clean AlN(101̄0) surface, reacted MeOH (split into CH3O (on Al) and H (on N)), adsorbate coverage of 1.08 per nm²
functional: r²SCAN on r²SCAN+rVV10 geometries
remark: other products may be lower
E_vac(with adsorbate) − E_vac(without adsorbate): 0.17 eV

hydroxylated α-Al₂O₃(0001) surface with 15.3 bridging OH groups per nm², intact adsorbed AlMeCl2, adsorbate coverage of 0.73 per nm²
functional: r²SCAN on r²SCAN+rVV10 geometries
E_vac(with adsorbate) − E_vac(without adsorbate): 1.08 eV

amorphous InGaZnO₄ with a surface OH density of 6.9 nm⁻², adsorbed product of the step O-ZnEt* + H2O → O-Zn(OH)* + C2H6 (earlier: ZnEt2 binds at O-H and loses Et as C2H6), adsorbate coverage of 0.86 per nm²
functional: r²SCAN on r²SCAN+rVV10 geometries
remark: one small patch, and a learned potential made the glass; the surface is metastable, as it has a lower form; the product may have lower forms
E_vac(with adsorbate) − E_vac(without adsorbate): -0.01 eV

H/Si(100)-(2×1) (1 ML, one H per dimer atom), intact adsorbed HfCl4, adsorbate coverage of 0.85 per nm²
functional: r²SCAN on r²SCAN+rVV10 geometries
E_vac(with adsorbate) − E_vac(without adsorbate): 0.41 eV

H-terminated Si₀.₅Ge₀.₅(100)-(2×1) (one H per dimer atom), reacted ClF3 (split into Cl (on Si) and 3 × F (on Si)), adsorbate coverage of 0.82 per nm²
functional: r²SCAN on r²SCAN+rVV10 geometries
remark: one random arrangement of the alloy; other products may be lower
E_vac(with adsorbate) − E_vac(without adsorbate): 0.38 eV

zinc-blende ZnS(110), with one H2S for each top Zn, a third of them split into SH and H, adsorbed product of the step S-H* + SiMe3(NMe2) → S-SiMe3* + HNMe2, adsorbate coverage of 0.82 per nm²
functional: r²SCAN on r²SCAN+rVV10 geometries
remark: the surface is metastable, as it has a lower form; the product may have lower forms
E_vac(with adsorbate) − E_vac(without adsorbate): -0.40 eV

α-cristobalite SiO₂ (101) with silanol number αOH = 4.9 nm⁻² (single silanols), intact adsorbed MeCHO, adsorbate coverage of 0.61 per nm²
functional: r²SCAN on r²SCAN+rVV10 geometries
remark: at best metastable, as a reacted form is lower
E_vac(with adsorbate) − E_vac(without adsorbate): -0.45 eV

Ge(100)-p(2×2) (clean, buckled dimers), reacted N2O (split into N2 (with no bond to the surface) and O (on Ge)), adsorbate coverage of 0.78 per nm²
functional: r²SCAN on r²SCAN+rVV10 geometries
remark: other products may be lower
E_vac(with adsorbate) − E_vac(without adsorbate): 0.00 eV

bare, unpassivated (1̄11) surface of the monoclinic polymorph of ZrO₂, reacted ClF3 (split into ClF (on O and Zr) and 2 × F (on Zr)), adsorbate coverage of 0.75 per nm²
functional: r²SCAN on r²SCAN+rVV10 geometries
remark: other products may be lower
E_vac(with adsorbate) − E_vac(without adsorbate): -0.06 eV

bare, unpassivated (1̄11) surface of the monoclinic polymorph of HfO₂, intact adsorbed SiMe3(NMe2), adsorbate coverage of 0.76 per nm²
functional: r²SCAN on r²SCAN+rVV10 geometries
E_vac(with adsorbate) − E_vac(without adsorbate): -0.85 eV

pristine β-Si₃N₄(0001), intact adsorbed HCl, adsorbate coverage of 0.67 per nm²
functional: r²SCAN on r²SCAN+rVV10 geometries
remark: the surface is metastable, as it has a lower form; at best metastable, as a reacted form is lower
E_vac(with adsorbate) − E_vac(without adsorbate): -0.59 eV

clean MgO(100) surface, reacted CF2 (split into CO (with O from the slab, on Mg) and 2 × F (on Mg)), adsorbate coverage of 0.71 per nm²
functional: r²SCAN on r²SCAN+rVV10 geometries
remark: other products may be lower
E_vac(with adsorbate) − E_vac(without adsorbate): 0.68 eV